DFT (r2SCAN) run on PtGa2O5 (C2/m) finished: r2SCAN full-QHA average linear CTE at room temperature = 4.1 10⁻⁶/K, percentage of the positive CTE contribution offset by negative-Grüneisen modes at room temperature (r2SCAN) = 16 %